First-principles data

At the TASK level, a near-interface hydrogen interstitial in SiO2/4H-SiC(1-100) (5.6 Å deep in the amorphous SiO2 measured from interface #2, number of bonds: 1 to O for charge +1 e, 1 to Si for charge -1 e) (remark: one site in one model; the same calculation in HSE06 missed its lab check) shows a position of the +1/-1 charge transition level relative to the valence-band maximum of 4H-SiC of 1.71 eV. According to HISS, tin on the zinc site with added hydrogen near the interface of a-Al2O3 on a-InGaZn4O7 (at a depth of 2.3 Å in amorphous InGaZn4O7 from interface 1) (remark: one site in one model; not checked against measurements) has a binding energy of H relative to a free H atom (positive if bound), charge state +2 before and after binding of 1.51 eV, a binding energy of H relative to a free H atom (positive if bound), Fermi level at the VBM of amorphous InGaZn4O7 of 5.15 eV, a binding energy of H relative to a free H atom (positive if bound), Fermi level at midgap of amorphous InGaZn4O7 of 3.46 eV and an energy required to remove the H atom to a free atom, with the Fermi level at the CBM of amorphous InGaZn4O7 of 2.23 eV. At the CCSD(T)//ωB97X-D3(BJ) level, the gas-phase dissociative electron attachment e⁻ + GeH3Ph → GeH2Ph + H⁻ (remark: not checked against measurements) shows a thermochemical threshold at 0 K of 2.82 eV. According to ωB97X-D3(BJ), the saddle point of the gas-phase HfI4 + HOSiH2OSiH2OH → Hf(OSiH2OSiH2OH)I3 + HI reaction (singlet path, step 2 of 2; path: proton relay through the neighboring OH; second reactant: a molecular model of a pair of neighbouring silanols; surface modeled: silica) has an imaginary frequency ν‡ (absolute value) of 423 cm^-1 and a net Hirshfeld charge on the first reactant moiety of -0.04 e. According to rev-vdW-DF2, the reaction Rh(acac)(cod)* → Rh(cod)* + acac* on Rh(111) precovered with 0.6 acac per nm² (1.57 nm² cell, acac: acetylacetonate, cod: 1,5-cyclooctadiene) (remark: DFT didn't follow the whole path) has a breaking Rh-O bond distance at the TS of 2.74 Å, a magnitude of the imaginary frequency at the transition state in the rigid-slab approximation of 41 cm^-1, a net Bader charge of the adsorbate at the transition state of -0.43 e and a ZPE difference between transition state and initial state of -0.04 eV. According to DD-r2SCAN, Cd incorporated on the Si sublattice (Cd_{Si}) in β-silicon nitride (total magnetic moment 1 μB for q = +1 and 2 μB for q = 0) (remark: the spin is unsure; a lower electronic state was found; such values missed their lab check) has a Franck–Condon relaxation energy in charge state 0 after a vertical transition from charge state +1 of 4.23 eV. At the harmonic transition-state theory on RPBE//rev-vdW-DF2 level, the reaction AlH2(acac)* → AlH(acac)* + H* on Ir(111) (acac: acetylacetonate) shows a log10(k_rev/s⁻¹) at 300 °C, per site at unit coverages of 12.7 and a log10 of the probability of reaction per surface impingement from the gas at 300 °C of 0.0. At the PBEsol level, polar o-Hf0.5Zr0.5O2 with 6.25% of the cations replaced by La and 1.56% of the O sites left vacant as compensation ((001) film with εxx = εyy = 0% in the film plane, one quasirandom Hf15Zr15La2O63 supercell, monodomain, index 1 for the long axis, index 3 for the polarization direction relative to fluorite) (remark: not checked against measurements) shows an e33 of -1.46 C/m2, an e31 of -1.50 C/m2, an e32 of -1.61 C/m2, an e15 of -0.29 C/m2 and an e24 of 0.66 C/m2. According to r²SCAN, titanium at the Σ11 (113)[1-10] symmetric tilt boundary of body-centered cubic Mo (Mo-site substitution, d = 2.7 Å from the GB plane, GB area per solute 0.99 nm²) (remark: this method missed its lab check) has a segregation energy relative to a substitutional site in bulk Mo (negative = favorable segregation) of 0.07 eV. At the HSE06 on r2SCAN+rVV10 geometries level, monolayer In2S3 in the α-In2Se3 structure (at +1% biaxial strain, in a form with sixfold metals and the middle anion centred (AbCaB), on the polar form's lattice) (remark: not checked against measurements) shows a total energy referenced to the polar state of 175.38 meV per 5-atom cell. According to ωB97X-D3(BJ), gaseous LaCl2(NCO)⁻ (doublet, anion of: dichloro(isocyanato)lanthanum) has a distance from the lanthanum centre to a ligand chlorine atom of 2.671 Å, a La–N distance of 2.392 Å, an angle subtended at La by two Cl atoms of 117 deg, a narrowest Cl–La–N angle of 114 deg and a maximum bond angle θ(Cl-La-N) of 115 deg. According to r²SCAN, a N interstitial defect adjacent to a C interstitial defect (N_{i}–C_{i}) in diamond cubic silicon (Fd-3m) (charge 0, Cs symmetry, local vibrational mode: the 2nd highest of 6, shared by the defect's N and C) has a tilt of the defect N atom's oscillation direction away from ⟨111⟩ of 11 deg. At the r2SCAN+rVV10 level, a free-standing (-101) film of 8 cation layers cut from monoclinic (P21/c) HfO2 (with 1 × (O replaced by NH) on each face per 35 Å² cell) (remark: not checked against measurements) shows an avg. cation Bader charge, cation layer no. 1 from surface, avg. of both faces of 2.55 e, an avg. cation Bader charge, cation layer no. 2 from surface, avg. of both faces of 2.65 e, an avg. cation Bader charge, cation layer no. 3 from surface, avg. of both faces of 2.65 e and an avg. cation Bader charge, cation layer no. 4 from surface, avg. of both faces of 2.65 e. At the r²SCAN level, Ni on N's site in WN (Pm-3m) (rich limits set by the pure elements or spontaneous vacancies, ignoring other compounds) (remark: not checked against measurements) shows an E_sol(Ni), W-rich, μ_Ni = E_bulk(Ni) of 2.00 eV and an E_sol(Ni), N-rich, μ_Ni = E_bulk(Ni) of 2.96 eV. According to r2SCAN-D4//ωB97X-D3(BJ), dissociative ionization of gas-phase TaFCl3 by electron impact to give TaFCl2⁺ + Cl + 2e⁻ (remark: not checked against measurements) has a thermochemical threshold at 0 K of 12.05 eV. At the r2SCAN+rVV10//rev-vdW-DF2 level, WO2F2* on Si-terminated t-WSi2(112) (remark: the same calculation in rev-vdW-DF2 missed its lab check) shows a surface binding energy of the adsorbate, Eb (negative if bound) of -3.47 eV and a ΔEf [W(s), HF(g), H2O(g), H2(g) reference] of -4.01 eV. At the LAK on r2SCAN geometries level, a Zn atom (bonded to 4 O; to 3 O without the defect; 3.13 Å from the defect) at an O vacancy holding two H (charge 0; as two H on metals; the missing O was bonded to 3 In and 1 Zn; nearest metals In at 2.0 Å, In at 2.2 Å, In at 2.3 Å, Zn at 3.1 Å and Ga at 3.6 Å) in amorphous In-Ga-Zn-O (In:Ga:Zn = 2:1:1) (remark: such values missed their lab check; a learned potential made the glass; the sign means little, as η is near 1) shows a ⁶⁷Zn C_Q of 19.9 MHz. At the PBEsol level, La-doped, O-deficient Pca2_1 ZrO2 with La on 6.25% of cation sites and O vacancies on 1.56% (charge-compensating) plus 1.56% (uncompensated) of the O sites (zero pressure, one Zr30La2O62 SQS) (remark: not checked against measurements; the gap is narrow, which makes responses unsure) shows a ⟨ε^S⟩, static relative permittivity of 29.5, a one third of the trace of the optical dielectric tensor of 6.68, an εaa(0) at fixed strain, a being the long axis of 24.7, an ε22^S (static) of 31.9 and a κ along the polar axis c (static, fixed strain) of 31.9. According to HSE06, N incorporated on the O sublattice (N_{O}) in ordered Hf0.5Zr0.5O2 (Pc) (polar orthorhombic phase, Hf and Zr in alternate (001) planes, charge +2, spin 1/2, on the O site with 2 Hf and 1 Zr at a mean 2.11 Å, about C1 symmetry, nucleus: Hf with 7 O at 2.07 to 2.28 Å, 3.1 Å from the atom with the most spin) (remark: the isotropic part lacks core polarization) has a smallest-magnitude principal value of the ¹⁷⁷Hf hyperfine tensor of 18.7 MHz, a hafnium-177 hyperfine interaction tensor eigenvalue with the middle absolute value of 18.9 MHz and a hafnium-177 hyperfine interaction tensor eigenvalue farthest from zero of 25.9 MHz. At the r²SCAN level, a Ni interstitial defect (Ni_{i}) in α-calcium fluoride (remark: a lower state may be missing) shows a μ_Ni in the PAW sphere at defect charge state q = +2 of 1.73 μB and a μ_Ni in the PAW sphere at defect charge state q = +1 of 0.96 μB. At the PBEsol level, Sc- and F-doped o-ZrO2 (Pca2₁), Sc on 6.25% of cation sites and F on 3.12% of anion sites (no applied stress, one quasirandom Zr30Sc2O62F2 supercell, single-domain homogeneous reversal, Pbcm-mediated, O crossing from one side of the cation planes to the other) (remark: the same calculation in r2SCAN+rVV10 missed its lab check; real films switch at far lower fields) shows an Ec (intrinsic, max. path slope, forward) of 13.9 MV/cm and an intrinsic coercive field from the maximum slope of the switching path, backward of 13.9 MV/cm. At the ωB97X-D3(BJ) level, gaseous Ta(NtBu)(NH2)⁻ (doublet, anion of: amido(tert-butylimido)tantalum) shows a zero point energy (ZPE) of 4.053 eV. At the ωB97X-D3(BJ) level, gaseous Ru(OAc)⁺ (triplet, cation of: (acetato)ruthenium) shows a distance from the ruthenium centre to a ligand oxygen atom of 1.967 Å and an angle subtended at Ru by two O atoms of 65 deg. According to HSE06 on r2SCAN geometries, an H atom (neighbours Zn at 1.75 Å (which has 3 O), In at 2.13 Å (5 O); nearest O at 2.59 and 2.70 Å; H at 1.91 Å) at an O vacancy holding two H (charge +1; as two H on metals; the missing O was bonded to 3 In and 1 Zn; nearest metals Zn at 1.7 Å, In at 2.3 Å, In at 2.3 Å, In at 2.5 Å and Zn at 3.0 Å) in amorphous InGaZnO4 (remark: a learned potential made the glass; the structure isn't a minimum in HSE06; this form is never the stable one in HSE06) has an isotropic ¹H HFCC of 551 MHz, a ¹H hyperfine coupling tensor principal component (smallest in magnitude) of 549 MHz, a principal hyperfine parameter Aii of ¹H (second largest in magnitude) of 551 MHz and a principal ¹H hyperfine coupling constant of greatest magnitude of 553 MHz.